crystal & space group & system & functional & remark & result \\
\hline
stannite CuZn2InS4 & - & cadmium-for-zinc substitution (CdZn), 10% Cd substitution & DD-RSH-CAM & doubtful: the k-mesh, or the interpolation on it, may be too coarse & calculated widest gap near the Fermi level 2.679 eV; calculated gap between filled and empty levels 2.679 eV \\
MgNiP (magnesium nickel phosphide) & P4/nmm & - & r2SCAN & - & energy of formation -0.64 eV per atom \\
Rb4Cd4O2Se3S & P1 & - & r2SCAN & - & energy of formation -1.18 eV per atom \\
Ag3AsS4 (silver thioarsenate) & I-42m & bismuth-for-sulfur substitution (BiS), on 1 of 32 sublattice sites & r2SCAN+D3(BJ) & - & substitution energy 1.35 eV \\